Simulation summary

Ca<sub>4</sub>BiTeSBr (space group I-4m2) by DFT-r2SCAN -> volume per atom 29.8 Å³/atom
zinc-blende SiGe (space group F-43m), +3.6% biaxial strain in the (111) plane, other dimensions held by mBJ -> theoretical minimum direct band gap 1.446 eV
ordered Cd<sub>0.75</sub>Hg<sub>0.25</sub>S<sub>0.25</sub>Te<sub>0.75</sub> (space group Pm), 1.5 GPa by DFT-PBEsol -> volume per atom 30.7 Å³/atom
Hf<sub>2</sub>ZrSeTe<sub>5</sub> (space group P3m1), 8 GPa by HISS+SOC -> theoretical bandgap 0.00 eV
In<sub>4</sub>NP<sub>3</sub> (space group R3m), (0001) biaxial strain, ε = +2% by BEEF-vdW (remark: doubtful: the average over energy may be far from the value at the Fermi level itself, and can even change the other way) -> mean density of states in a window of roughly ±0.2 eV centred on E<sub>F</sub> 0.055 states/eV per atom
Cu<sub>6</sub>AuAl (space group P-6m2) by r²SCAN+D4 -> E<sub>form</sub> -0.10 eV/atom
Sb<sub>3</sub>AlN<sub>3</sub>As (space group Pm) by PET-MAD-S 1.6 (machine-learned potential) -> volume per atom 19.3 Å³/atom
BaFe<sub>2</sub>C<sub>2</sub> (space group I4/mmm), (001) biaxial strain, ε = -1.5% by DFT-r2SCAN -> lowest Γ-point phonon frequency excluding acoustic modes (imaginary reported as negative) 90.54 cm^-1
MoPt2-type CrNi2 (space group Immm) by OFR2 -> mean density of states in a window of roughly ±0.2 eV centred on E<sub>F</sub> 0.932 states/eV per atom, ⟨v<sub>F</sub>⟩ 2.848 10⁵ m/s
Ta<sub>2</sub>Se<sub>3</sub> (space group P2<sub>1</sub>/m), (100) biaxial strain, ε = -2.4% by DFT-r2SCAN -> mean density of states in a window of roughly ±0.2 eV centred on E<sub>F</sub> 0.343 states/eV per atom, E<sub>strained</sub> − E<sub>unstrained</sub> 13.18 meV per atom, half-trace of the in-plane stress tensor (compression negative) -4.694 GPa
Ba<sub>2</sub>CuIn (space group Fm-3m) by PET-OMAD-S (machine-learned potential) -> polycrystalline longitudinal sound velocity 2.369 km s⁻¹, transverse sound velocity v<sub>t</sub> of the polycrystalline aggregate 0.981 km s⁻¹, Debye temperature Θ<sub>D</sub> from the average sound velocity 102.6 K
Ba2SrNiO4 (space group C2/c) by DFT-r2SCAN -> E<sub>form</sub> -2.38 eV/atom